Calculated properties

Compound & Space group & Method & Remark & Result \\
\hline
titanium (10-11)/monolayer tin disulfide contact & - & r2SCAN+rVV10 & the sheet didn't stay whole & unrelaxed work of adhesion 9.51 J m-2; interfacial spacing 0.988 Å; contact work function 4.13 eV; E_vac(with sheet) − E_vac(without sheet) 1.40 eV \\
indium phosphide (001) covered by iridium oxide & - & r2SCAN with HSE06 band edges & this method failed a lab check: a barrier's change between two contacts on one III–V crystal; this method failed a lab check: a barrier's change between two nitrides or other such compounds on Si or Ge & n-type SBH 0.370 eV; p-type SBH 0.967 eV \\
Fm-3m Ag(110) on P21/c Ca3WO6(001), fit 4 & - & r2SCAN+rVV10 with HSE06 band edges & this method failed a lab check: a barrier's change between two metals on one substrate & n-type SBH 1.27 eV; p-type SBH 3.35 eV \\
WSTe/phosphorene bilayer & - & HSE06 with r2SCAN's spin-orbit shift & - & computed energy gap of the bottom layer 1.55 eV; computed energy gap of the top layer 1.65 eV \\
P3221 SiO2(01-11) on Cmcm CsCuO(100) & - & r2SCAN+rVV10 with HSE06 band edges & - & valence band offset (film relative to the substrate) -5.47 eV; conduction band offset (film relative to the substrate) 0.203 eV \\
lanthanum fluorosulfide (001)/calcium iodide (0001) & - & r2SCAN+rVV10 & - & separation work 0.230 J m-2; minimum distance across the interface d_min 3.79 Å; interface dipole potential step ΔV 0.460 eV \\
As2 Cu1 U1 & P4/nmm & r²SCAN & - & enthalpy of formation -0.68 eV per atom \\
magnesium metavanadate (001)/tin dioxide (100) & - & r2SCAN+rVV10 & - & separation work 1.20 J m-2; minimum distance across the interface d_min 1.85 Å; interface dipole potential step ΔV -0.932 eV \\
Hf-terminated strontium hafnate (101)–iridium (001) interface & - & r2SCAN+rVV10 with HSE06 band edges & - & n-type SBH 3.13 eV \\
lead selenide (100) with an yttrium borate (100) overlayer & - & r2SCAN+rVV10 with HSE06 band edges & - & valence band offset (film relative to the substrate) -3.11 eV; conduction band offset (film relative to the substrate) 3.69 eV \\
La2 O9 Si1 Ti2(100) surface & C2/m & r²SCAN & - & E_surf 1.14 J m-2 \\
selenium (10-10)/bismuth niobate (110) & - & r2SCAN+rVV10 & - & separation work 0.296 J m-2; minimum distance across the interface d_min 2.51 Å; interface dipole potential step ΔV 0.275 eV \\